Calculated properties

Crystal, Symmetry, Case, Theory, Remark, Result
Nb2S, P4/nmm, -, DFT-LDA, -, volume per atom 16.2 Å3/atom
V4MoAl, "P4/mmm, no. 123", external pressure of 4 GPa, PBEsol+SOC, -, calculated band gap Eg 0.00 eV
LaRh2B2N, I4/mmm, -, BLYP, doubtful: it includes the strain energy of another functional's geometry, enthalpy of formation -0.99 eV atom⁻¹
Sc6Pd3Li2Ag, "Immm, no. 71", -, r²SCAN, -, enthalpy of formation -0.50 eV atom⁻¹